formula; system; method; remark; result
O vacancy with added N near the amorphous HfO2/amorphous InGa3Zn2O8 interface; 0.7 Å deep in a-InGa3Zn2O8, measured from interface 1; TASK; "one site in one model; a metastable level in HSE06; the glass itself may hold the carrier; includes a wider rearrangement of the stack; the same calculation in HSE06 missed its lab check"; (+1/0) charge transition level above the VBM of amorphous InGa3Zn2O8 1.96 eV
gas-phase reaction Sr(C5Me5)2 → Sr(C5Me5) + C5Me5; -; a collision-limit estimate on r2SCAN-D4//PBE0-D3(BJ); not checked against measurements; "log₁₀ of the upper-bound high-pressure-limit rate coefficient in s⁻¹ at 200 °C -13.3; log₁₀ of the upper-bound high-pressure-limit rate coefficient in s⁻¹ at 300 °C -7.4; log₁₀ of the upper-bound high-pressure-limit rate coefficient in s⁻¹ at 400 °C -3.3"